First-principles data

Crystal; System; Method; Remark; Result
Si(100)-(2×1):H with one H per dimer atom; "etch step (*Si)2(*SiH)SiF + HF(g) → (*Si)(*SiH)SiF2 + *SiH (HF breaking the Si-Si back bond; doped with P; P in place of a subsurface Si, two bonds from the site), 1.18 nm² surface cell"; transition-state theory on r²SCAN+rVV10; "this method missed its lab check on barriers; a state is metallic, and so sensitive to the k-mesh; for very heavy doping, and the dopant's effect is uncertain by about 0.1 eV"; "log10 of the elementary-step rate per free surface site in s⁻¹ from the gas at p = 1 Torr and T = 25 °C -14.8; log10 of the elementary-step rate per free surface site in s⁻¹ from the gas at p = 1 Torr and T = 250 °C -7.1; log10 of the elementary-step rate per free surface site in s⁻¹ from the gas at p = 1 Torr and T = 600 °C -2.8; log₁₀ of the surface reaction rate constant k (s⁻¹) from the adsorbed state at 25 °C -11.5; log₁₀ of the surface reaction rate constant k (s⁻¹) from the adsorbed state at 250 °C -1.1; log₁₀ of the surface reaction rate constant k (s⁻¹) from the adsorbed state at 600 °C 4.4"
α-cristobalite SiO₂(101) with a single-silanol density of 4.9 nm⁻²; "reaction O-Y(C5H5)2* + H2O → O-Y(C5H5)(OH)* + CpH (co-reactant's ligand exchange; following O-H* + YCp3 → O-Y(C5H5)2* + CpH; the grafted Y is bonded to one O and one OH of the surface), 1.63 nm² supercell"; transition-state theory on rev-vdW-DF2//r²SCAN+rVV10; "r2SCAN+rVV10 missed its lab check on barriers; the products lie above the transition state"; "common logarithm of the reaction rate in s⁻¹ per open site under 1 Torr of reactant gas at 200 °C 3.6; common logarithm of the reaction rate in s⁻¹ per open site under 1 Torr of reactant gas at 300 °C 3.3; common logarithm of the reaction rate in s⁻¹ per open site under 1 Torr of reactant gas at 400 °C 3.1; log10 k for the surface reaction of the adsorbed reactant (k in s⁻¹, 100 °C) 2.0; log10 k for the surface reaction of the adsorbed reactant (k in s⁻¹, 200 °C) 3.9; log10 k for the surface reaction of the adsorbed reactant (k in s⁻¹, 300 °C) 5.2"
Ge(100)-(2×1) with 0.5 ML SH and 0.5 ML H, one of each per dimer, every SH on the same side of the dimer row; reaction S-H* + TiCl4 → S-TiCl3* + HCl (first ligand exchange), 1.28 nm² surface cell; transition-state theory on r²SCAN+rVV10; this method missed its lab check on barriers; "common logarithm of the barrier-crossing frequency per free site, in s⁻¹, from the gas at 1 Torr and 100 °C -3.1; common logarithm of the barrier-crossing frequency per free site, in s⁻¹, from the gas at 1 Torr and 200 °C -2.3; common logarithm of the barrier-crossing frequency per free site, in s⁻¹, from the gas at 1 Torr and 300 °C -1.8; common logarithm of the barrier-crossing frequency per free site, in s⁻¹, from the gas at 1 Torr and 400 °C -1.4; log10 k (s⁻¹) for barrier crossing from the adsorbed state, 100 °C 3.7; log10 k (s⁻¹) for barrier crossing from the adsorbed state, 200 °C 5.6"